First-principles data

formula  symmetry  case  method  remark  result
AgCuPtSn  F-43m  -  LDA  -  density of electronic states g(E) within roughly 0.2 eV on either side of the Fermi level 0.339 states/eV per atom; Fermi-surface average of vF 9.702 10⁵ m/s
CaGe2Si2Zr  Imm2  -  PBE  doubtful  density of electronic states g(E) within roughly 0.2 eV on either side of the Fermi level 0.444 states/eV per atom
Ag2Cu4Ni  I4mm  (001) plane strained biaxially by -4.5%, remaining dimensions unchanged  optB88-vdW  -  density of electronic states g(E) within roughly 0.2 eV on either side of the Fermi level 0.324 states/eV per atom
Ba  Fm-3m  -  r2SCAN+D4  -  density of electronic states g(E) within roughly 0.2 eV on either side of the Fermi level 1.495 states/eV per atom; Fermi-surface average of vF 2.405 10⁵ m/s; c11 5.81 GPa; c12 8.60 GPa; c44 8.28 GPa